Computed values

With r2SCAN+rVV10 with independent particles and HSE06's gap, at 589 nm, we obtain for LiCuCO₃ (Cmcm, no. 63) a refractive-index anisotropy Δn at 589 nm (when below the direct energy gap) of 0.264 and a n at 589 nm (for ħω < direct E_g) of 1.94.

With r2SCAN+rVV10 with independent particles and HSE06's gap, at 589 nm, we obtain for GaSn₂Br₅ (P1̄, no. 2) a refractive-index anisotropy Δn at 589 nm (when below the direct energy gap) of 0.072 and a n at 589 nm (for ħω < direct E_g) of 2.58.

With r2SCAN+rVV10 with independent particles and HSE06's gap, at 589 nm, we obtain for Sn₂SiSF₆ (P1, no. 1) a refractive-index anisotropy Δn at 589 nm (when below the direct energy gap) of 0.333 and a n at 589 nm (for ħω < direct E_g) of 2.02.

Calculations on Li₂S₂ (P6₃/mmc, no. 194) with r2SCAN+rVV10 with independent particles and HSE06's gap, at 589 nm yield a refractive-index anisotropy Δn at 589 nm (when below the direct energy gap) of 0.608 and a n at 589 nm (for ħω < direct E_g) of 2.40.

Calculations on Hg₆(PF₆)Te₄F₃ (I4/m, no. 87) with r2SCAN with independent particles and HSE06's gap, at 589 nm yield a refractive-index anisotropy Δn at 589 nm (when below the direct energy gap) of 0.077 and a n at 589 nm (for ħω < direct E_g) of 2.43.

With r2SCAN with independent particles and HSE06's gap, at 589 nm, we obtain for CsAgSnF₆ (P312, no. 149) a refractive-index anisotropy Δn at 589 nm (when below the direct energy gap) of 0.009 and a n at 589 nm (for ħω < direct E_g) of 1.43.

With r2SCAN with independent particles and HSE06's gap, at 589 nm, we obtain for double perovskite Ba₂MgMoO₆ a refractive-index anisotropy Δn at 589 nm (when below the direct energy gap) of 0.000 and a n at 589 nm (for ħω < direct E_g) of 2.29.

With r2SCAN with independent particles and HSE06's gap, at 589 nm, we obtain for SrSbO₃ (P2₁/c, no. 14) a refractive-index anisotropy Δn at 589 nm (when below the direct energy gap) of 0.026 and a n at 589 nm (for ħω < direct E_g) of 2.45.

With r2SCAN with independent particles and HSE06's gap, at 589 nm, we obtain for Zn₂NBr (Pna2₁, no. 33) a refractive-index anisotropy Δn at 589 nm (when below the direct energy gap) of 0.049 and a n at 589 nm (for ħω < direct E_g) of 2.20.

Calculations on RbInZrBr₆ (R3, no. 146) with r2SCAN+rVV10 with independent particles and HSE06's gap, at 589 nm yield a refractive-index anisotropy Δn at 589 nm (when below the direct energy gap) of 0.057 and a n at 589 nm (for ħω < direct E_g) of 2.18.

With r2SCAN+rVV10 with independent particles and HSE06's gap, at 589 nm, we obtain for Hg₃AsSe₄Br (P6₃mc, no. 186) a refractive-index anisotropy Δn at 589 nm (when below the direct energy gap) of 0.627 and a n at 589 nm (for ħω < direct E_g) of 3.35.

Calculations on K2O (Pnma) with r2SCAN with independent particles and HSE06's gap, at 589 nm yield a refractive-index anisotropy Δn at 589 nm (when below the direct energy gap) of 0.019 and a n at 589 nm (for ħω < direct E_g) of 1.76.